Computed values

DD-r²SCAN run on monoclinic HfO2 in P21/c, N on O's site, on the O site with 3 Hf neighbours at a mean 2.08 Å, net spin 0 μB at charge +3 and 1 μB at charge +2, in a metastable form at charge +3 (remark: one charge is never the lowest (negative U); a lower electronic state was found) finished: generalised configuration coordinate offset ΔQ between the +3 and +2 charge states = 2.93 amu^½ Å, ΔR_max between charge states +3 and +2 = 0.24 Å